- Mg4Sb2O9 [P-1, triclinic]: DFT-r2SCAN C44 97.1 GPa, C55 96.0 GPa, C66 67.1 GPa, C14 -9.8 GPa, C15 1.9 GPa, C16 7.6 GPa
- ErMoO4Cl [C2/m]: DFT-r2SCAN C46 6.0 GPa
- CrNi4 [I4/m, tetragonal]: DFT-r2SCAN C16 -39.3 GPa
- BiMnNbO5 [P-1]: r2SCAN+U C44 28.1 GPa, C55 41.4 GPa, C66 23.5 GPa, C14 -0.9 GPa, C15 -3.3 GPa, C16 5.4 GPa
- C12H6Br4 [C2/c, monoclinic]: r2SCAN+rVV10 C11 21.5 GPa, C12 8.2 GPa, C13 8.2 GPa, C22 13.9 GPa, C23 3.3 GPa, C33 31.4 GPa
- BaLaMg4Pt2 [Amm2, orthorhombic]: DFT-r2SCAN C44 25.8 GPa, C55 26.1 GPa, C66 42.5 GPa
- BaSbBr [P21/m, monoclinic]: r2SCAN+rVV10 C44 17.8 GPa, C55 18.6 GPa, C66 35.0 GPa, C15 2.1 GPa, C25 -0.1 GPa, C35 -0.7 GPa
- ordered TiTe1.5Se0.5 [Pm, monoclinic]: r2SCAN+rVV10 C44 14.4 GPa, C55 12.8 GPa, C66 34.6 GPa, C15 -4.4 GPa, C25 4.6 GPa, C35 -0.2 GPa
- Ca3Zn4Ga2 [C2/m, monoclinic]: DFT-r2SCAN C11 96.6 GPa, C12 28.6 GPa, C13 21.4 GPa, C22 129 GPa, C23 28.2 GPa, C33 89.4 GPa
- La3Mg3IrIn2 [P-62m, hexagonal]: DFT-r2SCAN C11 79.7 GPa, C12 35.9 GPa, C13 35.4 GPa, C33 79.5 GPa, C44 31.0 GPa
- InGa2 [Imma]: DFT-r2SCAN (remark: elastically unstable) C11 55.3 GPa, C12 37.5 GPa, C13 44.0 GPa, C22 52.2 GPa, C23 54.5 GPa, C33 75.6 GPa
- Ti4Co2In5 [P2/m]: DFT-r2SCAN C46 3.1 GPa